DFT results

In2Ga3AlP6 [P3m1] was studied in PET-MAD-S 1.6 (machine-learned potential), where its shear modulus (Hill average) equals 41.09 GPa, its Young's modulus (Hill average) equals 104.0 GPa, its elastic constant C11 equals 131.6 GPa, its elastic constant C12 equals 51.14 GPa, its elastic constant C13 equals 33.53 GPa and its elastic constant C33 equals 165.6 GPa.

SrMgO2 [Pnma] was studied in MACE-MPA-0 (machine-learned potential), where its bulk modulus equals 78 GPa.

Within PBE+D3(BJ), HgMgTe4Zn2 [P-4m2] is found to have a volume of 31.0 Å³/atom.

Within PET-MAD-S 1.6 (machine-learned potential), Cd5S4Te [R3m] is found to have a formation energy of -0.75 eV/atom.

Within PBE, C2TiZr [C2/m] is found to have a calculated band gap of 0.00 eV.

Pt6CoNiSi8 [Cm] (+2% biaxial strain in the (001) plane) was studied in SevenNet-l3i5 (machine-learned potential), where its energy relative to the unstrained cell equals 7.012 meV/atom and its mean in-plane stress, positive in tension equals 3.817 GPa.

Within HSE06@PBE, TlSe-type InKS2 (fixed TlInS2 cell) is found to have a calculated band gap of 3.18 eV.

zinc germanium dinitride (ZnGeN2) [P-6m2] (at a pressure of 1 GPa) was studied in PBE+D3(BJ), where its density of states within about 0.2 eV of the Fermi level equals 0.390 states/eV per atom.